DFT-PBEsol predicts that adsorbed O* on the (111) facet of Rh (Fm$\bar{3}$m) (unreconstructed, with the A step (close-packed, with a square microfacet), on the vicinal (557) surface with terraces 13.1 Å wide, one O per 8.0 Å of step, with O at the step, in an fcc hollow, bonded to 2 Rh of the terrace and 1 Rh of the step's edge) has a vertical distance above the unrelaxed step edge of 1.25 angstrom, a signed horizontal distance from the ideal, unrelaxed step edge (downhill positive) of -1.57 angstrom and a closest O-Rh contact of 1.99 angstrom.
DFT-PBEsol predicts that the Si impurity on the (0001) surface of Ru (P6$_3$/mmc) (unreconstructed, with the A step (close-packed, with a square microfacet), on the vicinal (01-19) surface with terraces 10.5 Å wide on average, between A and B steps in turn, one Si per 8.1 Å of step, with Si in place of a step-edge Ru atom) has a vertical distance above the unrelaxed step edge of -0.15 angstrom, a signed horizontal distance from the ideal, unrelaxed step edge (downhill positive) of -0.22 angstrom and a closest Si-Ru contact of 2.49 angstrom.
DFT-PBEsol gives the Al impurity on the (110) surface of Mo (Im$\bar{3}$m) (unreconstructed, with the step along [1-11], on the vicinal (5 4 -1) surface with terraces 11.5 Å wide, one Al per 8.1 Å of step, with Al attached to the step as an adatom) a vertical distance above the unrelaxed step edge of -0.17 angstrom, a signed horizontal distance from the ideal, unrelaxed step edge (downhill positive) of 2.45 angstrom and a closest Al-Mo contact of 2.59 angstrom.
DFT-PBEsol predicts that adsorbed S* on the (111) facet of Ni (Fm$\bar{3}$m) (unreconstructed, with the B step (close-packed, with a triangular microfacet), on the vicinal (332) surface with terraces 11.3 Å wide, one S per 7.3 Å of step, with S at the step, in an fcc hollow, bonded to 2 Ni of the step's edge and 1 Ni of the terrace) has a vertical distance above the unrelaxed step edge of 1.51 angstrom, a signed horizontal distance from the ideal, unrelaxed step edge (downhill positive) of -0.65 angstrom and a closest S-Ni contact of 2.11 angstrom.